First-principles data

| Crystal | Theory | Remark | Result |
|---|---|---|---|
| VNi2 on CdZnTe2(001) | r2SCAN with HSE06 band edges | this method failed its lab check | electron barrier 0.82 eV; hole barrier 0.66 eV |
| KTaO3/Ba0.5Sr0.5Hf0.5Sn0.5O3 on SrHfO3(001) | a dielectric-dependent hybrid + spin-orbit coupling | - | hole barrier from the first layer into the second 0.539 eV; calculated first layer's gap 3.568 eV; calculated second layer's gap 6.703 eV |
| Hg0.375Cd0.1875Mg0.4375Se/ZnS0.3125Te0.6875 on ZnS0.3125Te0.6875(001) | HSE06 + spin-orbit coupling | - | electron barrier from the first layer into the second 1.090 eV; hole barrier from the first layer into the second -0.722 eV; calculated first layer's gap 1.400 eV; calculated second layer's gap 1.768 eV |
| zinc-blende ZnTe(100)/tetragonal InGaAs2(001) [zincblende (100)] stack, lattice match 4 | r2SCAN+rVV10 with HSE06 band edges | not checked against measurements | valence offset (film less substrate) 0.02 eV; conduction offset (film less substrate) 1.50 eV |